Calculated properties

[HSE06] wurtzite ZnO (P63mc), Mo_{Zn}, charge +3, spin 1/2, about Cs symmetry, nucleus: Zn with 4 O at 1.90 to 2.20 Å, 3.12 Å from the atom with the most spin, mean of 2 alike: CQ(⁶⁷Zn) = 40.8 MHz, asymmetry parameter η = 0.28, net spin within the atom's Voronoi cell = 0.006 electrons, Ns↑ − Ns↓ in the atom's PAW sphere = 0.004 electrons, PAW-sphere p spin population of the atom = 0.002 electrons, d-projected spin magnetization within the atom's PAW sphere = 0.001 electrons